Simulation summary

[DFT (r2SCAN)] orthorhombic BeNa₂B₂O₅ in Fdd2, no. 43: net spin moment = 0.0 μ_B/atom
[DFT (r2SCAN)] Li3MnFe4O8 in P1 (remark: the magnetic order is undecided): net spin moment = 0.2 μ_B/atom
[DFT (r2SCAN)] CaNiRhP2 in I4/mmm: net spin moment = 0.0 μ_B/atom
[DFT (r2SCAN)] Gd2CdSe4 in I-42d: net spin moment = 0.0 μ_B/atom
[r2SCAN+rVV10] orthorhombic Fe₂BaSe₃ in Amm2, no. 38: net spin moment = 0.0 μ_B/atom
[DFT (r2SCAN)] monoclinic Bi₃O₄Cl in C2/c, no. 15: net spin moment = 0.0 μ_B/atom
[DFT (PBE)] monoclinic CoNiS₄ in P2₁/c, no. 14: net spin moment = 0.0 μ_B/atom
[DFT (r2SCAN)] trigonal Nb₃C₂ in P3̄m1, no. 164: net spin moment = 0.0 μ_B/atom
[DFT (r2SCAN)] Fe9S8 in Fm-3m: net spin moment = 0.0 μ_B/atom
[DFT (PBE)] Ac3Pd4Bi in P-6: net spin moment = 0.0 μ_B/atom
[DFT (r2SCAN)] orthorhombic FeTi₄B₆ in Cmmm, no. 65 (remark: the magnetic order is undecided): net spin moment = 0.1 μ_B/atom
[r2SCAN+rVV10] tetragonal TaTlN₂Br₆ in I4̄m2, no. 119: net spin moment = 0.0 μ_B/atom
[hybrid DFT (HSE06)] KLi2PS4 in I-42m: net spin moment = 0.0 μ_B/atom
[hybrid DFT (HSE06)] tetragonal BiBaKTeO₆ in P4/nmm, no. 129: net spin moment = 0.0 μ_B/atom
[DFT (r2SCAN)] rhombohedral Fe₅ZrHf₂ in R3̄m, no. 166: net spin moment = 1.1 μ_B/atom
[DFT (PBE)] ScZr2 in I4/mmm: net spin moment = 0.0 μ_B/atom
[DFT (PBE)] LiNi2Ga in I4/mmm: net spin moment = 0.0 μ_B/atom
[DFT (PBE)] LiYAsH in P-6m2: net spin moment = 0.0 μ_B/atom
[DFT (r2SCAN)] Na7CuF9 in R3m: net spin moment = 0.0 μ_B/atom
[DFT (r2SCAN)] Zr2Al in I41/amd: net spin moment = 0.0 μ_B/atom
[DFT (PBE)] orthorhombic ScCuBaSe₃ in Cmcm, no. 63: net spin moment = 0.0 μ_B/atom
[HSEsol] příbramite (CuSbSe₂): net spin moment = 0.0 μ_B/atom
[r2SCAN+rVV10] tetragonal SrLi₂As₂ in I4/mmm, no. 139: net spin moment = 0.0 μ_B/atom
[r2SCAN+rVV10] tetragonal ZnGdI₅ in P4/n, no. 85: net spin moment = 0.0 μ_B/atom
[DFT (r2SCAN)] tetragonal Fe₂Sr₂O₅ in I4/mmm, no. 139: net spin moment = 0.0 μ_B/atom
[r2SCAN+D4] orthorhombic POF₃ in Pnma, no. 62: net spin moment = 0.0 μ_B/atom
[r2SCAN+U] UHfO4 in R-3m (remark: the magnetic order is undecided): net spin moment = 0.3 μ_B/atom
[DFT (r2SCAN)] cubic Na₃K₃As₂ in Pn3̄m, no. 224: net spin moment = 0.0 μ_B/atom
[r2SCAN+rVV10] rhombohedral RhSCl in R3m, no. 160: net spin moment = 0.0 μ_B/atom
[DFT (r2SCAN)] orthorhombic HfCdLi₂S₄ in Pmn2₁, no. 31: net spin moment = 0.0 μ_B/atom
[DFT (PBE)] LuTa4B5 in Cmcm: net spin moment = 0.0 μ_B/atom
[DFT (r2SCAN)] tetragonal PtLu₂BaO₅ in P4/mbm, no. 127: net spin moment = 0.0 μ_B/atom